Computed values

Task: estimate the HISS result for a C dangling bond (backed by three Si) near the interface of SiO2 on the polar faces of 4H-SiC (0.8 Å into the 4H-SiC from interface 2, the C face, (000-1), of 4H-SiC against SiO2, total charge -1, reaction: C-H → bare C + H in a nearby bond) (remark: one path at one site in one model; the bonds that change differ from those named; the products have a lower arrangement; the same calculation in HSE06 missed its lab check).
Answer: energy of the final state relative to the neutral passivated site alone and an electron at the conduction edge of 4H-SiC 3.77 eV